Computed values

[PET-MAD-S 1.6 (machine-learned potential)] Ga₂B₃N₅ (No. 8): energy of formation = -0.81 eV per atom
[HSE06+D3(BJ)] C₁₆H₄Cl₄N₄ (No. 2), (010)-plane biaxial strain: -0.5%: mean electron mass = 3.56 electron masses
[DD-r2SCANH] LiBSe2 (I-42d), -1% uniaxial strain along [001]: onset of strong absorption (10 per μm) = 5.034 eV, reflectance at 589 nm = 17.50 %, refractive index at 589 nm = 2.439, extinction coefficient at 589 nm = 0.000, refractive index at 193 nm = 3.131, extinction coefficient at 193 nm = 1.608
[HSE12] Ga₂NiCoCa (No. 131), using the CaCoNiSi₂ cell parameters: density of states within about 0.2 eV of the Fermi level = 0.339 states/eV per atom
[PET-MAD-S 1.6 (machine-learned potential)] AuCu2Mg (I-4m2): bulk modulus = 106 GPa
[DFT-PBEsol] BaGd2Se3 (P-3m1) (remark: not the ground state; without LO-TO splitting): top optical phonon = 179 cm⁻¹
[DFT-PBEsol] Co₇Ti (No. 187), (0001)-plane biaxial strain: +0.75% (remark: doubtful): volume = 10.9 Å³ per atom
[MS1] FePdSe4 (C2/m), spins parallel: largest spin moment on one atom = 1.158 μB
[DFT-r2SCAN] aluminium diboride (No. 191): volume = 8.5 Å³ per atom
[r2SCAN+D3(BJ)] MgGaB4 (P6/mmm): density of states within about 0.2 eV of the Fermi level = 0.138 states/eV per atom
[DFT-r2SCAN] Ni₂PtCoSi₄ (No. 107): density of states within about 0.2 eV of the Fermi level = 0.295 states/eV per atom
[DFT-PBEsol] Al₃Co₃NbTi (No. 25): density of states within about 0.2 eV of the Fermi level = 0.801 states/eV per atom, spin polarisation near the Fermi level = -13.95 %, largest spin moment on one atom = 0.390 μB
[SCAN] selenium disulphide (No. 164) (remark: doubtful: it includes the strain energy of another functional's geometry): energy relative to the R-3m structure = -1.22 meV/atom
[r2SCAN+SOC] Ni₅U (No. 216), (001)-plane biaxial strain: +3%: energy relative to the unstrained cell = 18.10 meV/atom, mean in-plane stress, positive in tension = 7.407 GPa
[DFT-r2SCAN] Ba2Ca2SbBiS (I4mm): theoretical smallest direct gap = 0.860 eV
[DFT-HSE06] AlPt₁₂Mo₃ (No. 123): density of states within about 0.4 eV of the Fermi level = 0.481 states/eV per atom, spin polarisation near the Fermi level = 54.78 %, largest spin moment on one atom = 1.913 μB